DFT results

intermetallic MgScZnIn [F-43m], lithium atom occupying a magnesium lattice site (LiMg), 1 of 8 replaced | PET-OMat-S (machine-learned potential) | substitution energy -0.47 eV
intermetallic BaCuGa3 [I4mm], neutral interstitial hydrogen (H_i), relative to the pure elements, supercell of 25 atoms | HSE06 hybrid DFT (remark: doubtful: it includes the strain energy of another functional's geometry) | defect formation energy 0.01 eV